Computed values

1T-ZrTe2 in No. 164 by r²SCAN -> average DOS within approximately ±0.4 eV of the Fermi level 0.233 states/eV per atom
CuCo3Mo4Nb4Ti4 in No. 215 by AM05 -> average DOS within approximately ±0.4 eV of the Fermi level 0.817 states/eV per atom
Ti3Fe2In in P4/mmm by BEEF-vdW -> average DOS within approximately ±0.4 eV of the Fermi level 0.753 states/eV per atom
InIrY2 in No. 123 by HSE06 -> average DOS within approximately ±0.4 eV of the Fermi level 0.447 states/eV per atom
GeSiCSn in No. 6, neutral missing Ge atom (next to 3 Si and 1 Sn), 32-atom simulation cell by r2SCAN+SOC -> average DOS within approximately ±0.4 eV of the Fermi level 0.138 states/eV per atom
NiCo2HfSi5 in No. 156, Ga substituting for Si (site 5 of 5), sublattice concentration 1/20 by HSE06 -> average DOS within approximately ±0.4 eV of the Fermi level 0.292 states/eV per atom
Sr19YAg8Zn4 in Cm by optPBE-vdW -> average DOS within approximately ±0.4 eV of the Fermi level 0.859 states/eV per atom
NbBaAs in No. 129, neutral Ba interstitial, 48-atom simulation cell by HISS -> average DOS within approximately ±0.4 eV of the Fermi level 0.382 states/eV per atom
Rh3IrY2Ge4 in No. 115 by HSE12s -> average DOS within approximately ±0.4 eV of the Fermi level 0.316 states/eV per atom
Ni2CoIrSc4 in No. 166 by r2SCAN+SOC -> average DOS within approximately ±0.4 eV of the Fermi level 0.602 states/eV per atom
Ir3HfY2 in No. 123, neutral Hf-on-Y antisite, 24-atom simulation cell by r2SCAN+SOC -> average DOS within approximately ±0.4 eV of the Fermi level 0.515 states/eV per atom
TiNb2HfO8 in No. 44 by SCAN+rVV10 -> average DOS within approximately ±0.4 eV of the Fermi level 0.563 states/eV per atom
Sc4AsBi3 in No. 65 by BLYP -> average DOS within approximately ±0.4 eV of the Fermi level 0.242 states/eV per atom
Pb2Pt5Hf in No. 139 by LDA -> average DOS within approximately ±0.4 eV of the Fermi level 0.478 states/eV per atom
YIr2 in P63/mmc, Ta substituting for Y, 8.33% Ta by PBEsol -> average DOS within approximately ±0.4 eV of the Fermi level 0.656 states/eV per atom
MnFe3Ni3 in R3m by AM05 (remark: doubtful) -> average DOS within approximately ±0.4 eV of the Fermi level 1.429 states/eV per atom, degree of spin polarisation around EF -22.52 %, largest on-site spin moment 2.132 μB
RuTaSr2O6 in No. 225, Bi substituting for Ta, sublattice concentration 1/4 by r²SCAN -> average DOS within approximately ±0.4 eV of the Fermi level 0.237 states/eV per atom, degree of spin polarisation around EF -77.86 %, net magnetic moment of the simulation cell (spin only) 5.979 μB, largest on-site spin moment 1.329 μB
Rh3PtGa2 in P2/m, neutral Rh vacancy (12-fold site), 24-atom cell by OFR2 -> average DOS within approximately ±0.4 eV of the Fermi level 0.735 states/eV per atom
Zr11Y in No. 191 by HSE06 -> average DOS within approximately ±0.4 eV of the Fermi level 0.882 states/eV per atom
Zn9Cu3Mg in No. 2 by AM05 -> average DOS within approximately ±0.4 eV of the Fermi level 0.287 states/eV per atom
MgScSe2 in R3m, Cl substituting for Se (site 1 of 2), 1 in 14 by PBEsol -> average DOS within approximately ±0.4 eV of the Fermi level 0.498 states/eV per atom
CuBa2O3 in No. 71, S substituting for O (next to 2 Cu), sublattice concentration 1/15 by r²SCAN -> average DOS within approximately ±0.4 eV of the Fermi level 0.128 states/eV per atom
TiScSi in No. 129, Ta substituting for Ti, sublattice concentration 1/8 by HSE06 -> average DOS within approximately ±0.4 eV of the Fermi level 0.488 states/eV per atom
WNb2SiGe in No. 26 by LDA -> average DOS within approximately ±0.4 eV of the Fermi level 0.598 states/eV per atom, enthalpy of mixing ΔH_mix from the P4/mbm end members Nb2WSi2 and Nb2WGe2 1.113 meV per atom
Al6GaAg2 in No. 12 by HSE06 -> average DOS within approximately ±0.4 eV of the Fermi level 0.353 states/eV per atom
InSrBa2 in No. 123, Sn substituting for In, 10% Sn doping by r2SCAN+SOC -> average DOS within approximately ±0.4 eV of the Fermi level 0.997 states/eV per atom
TaZrHf2S8 in No. 10, Bi substituting for Hf (site 1 of 2), sublattice concentration 1/4 by OFR2 -> average DOS within approximately ±0.4 eV of the Fermi level 0.342 states/eV per atom
Co5Ru3Si8 in No. 146, neutral Ru-on-Co antisite (next to 7 Si), 32-atom simulation cell by PBEsol -> average DOS within approximately ±0.4 eV of the Fermi level 0.588 states/eV per atom, degree of spin polarisation around EF -6.02 %, net magnetic moment of the simulation cell (spin only) 1.854 μB, largest on-site spin moment 0.397 μB
CrZrNb2 in No. 65 by PBEsol -> average DOS within approximately ±0.4 eV of the Fermi level 1.191 states/eV per atom, G_VRH 24.62 GPa, isotropic Young's modulus in the Voigt–Reuss–Hill (VRH) scheme 70.16 GPa, polycrystalline Poisson's ratio ν (Hill average) 0.425, isotropic aggregate VP 4.837 km s⁻¹, polycrystalline shear wave velocity 1.748 km s⁻¹
NiRu2Mo3 in No. 187, neutral missing Mo atom (next to 6 Mo, 3 Ni and 3 Ru), 54-atom simulation cell by PBEsol -> average DOS within approximately ±0.4 eV of the Fermi level 0.929 states/eV per atom
GaAuCr4C2 in No. 187 by r²SCAN (remark: doubtful: the cells may be in different spin or electronic states, so their differences needn't come from the stated change) -> average DOS within approximately ±0.4 eV of the Fermi level 0.919 states/eV per atom
Sn3ZnAg4Sr2 in No. 115, neutral missing Ag atom (site 3 of 3), 30-atom simulation cell by PBEsol -> average DOS within approximately ±0.4 eV of the Fermi level 0.468 states/eV per atom